At the HSE06 level, Cu at the Cr position in tetragonal dichromium boride (site fraction 1/16) shows a substitution energy of 0.68 eV.
According to HSE06, the (110) surface of TiCo2Al3 [P4/mmm] (7.9 Å film) has a net moment of 0.44 μB/atom.